Calculated properties

When the vacancy–Mg complex (V(Al)–Mg(Al)) in θ-Al2O3 (charge -1, spin 3/2, on the Al site with 4 O at a mean 1.77 Å and the Al site with 6 O at a mean 1.93 Å, about Cs symmetry, nucleus: Al with 6 O at 1.82 to 1.95 Å, 4.78 Å from the atom with the most spin, mean of 2 alike) is calculated with PBEsol on HSE06 geometries (remark: the ground state is unsure), the e²qQ/h of ²⁷Al is 4.61 MHz and the N↑ − N↓ in the atom's Voronoi cell is -0.003 electrons.